| Crystal | System | Method | Remark | Log10 of the rate of crossing the barrier in s⁻¹ (from the gas at 1 Torr, per free site, 250 °C) | Log10 of the rate of crossing the barrier in s⁻¹ (from the gas at 1 Torr, per free site, 600 °C) | Log10 of the rate constant of crossing the barrier in s⁻¹ (from the adsorbed state, 25 °C) | Log10 of the rate constant of crossing the barrier in s⁻¹ (from the adsorbed state, 250 °C) | Log10 of the rate constant of crossing the barrier in s⁻¹ (from the adsorbed state, 600 °C) |
|---|---|---|---|---|---|---|---|---|
| hydroxylated α-cristobalite SiO$_{2}$(101) (4.9 OH/nm², single silanols) | etch step (*NH)SiF3 + H2O(g) → *NH2 + SiF3(OH)(g) (H2O breaking the last Si-N back bond), simulation cell of 1.63 nm² | transition-state theory on HSE06-D3(BJ)//r2SCAN+rVV10 with a CCSD(T) cluster correction | r2SCAN+rVV10 missed its lab check on barriers | -6.1 | -3.0 | -13.3 | -2.6 | 3.0 |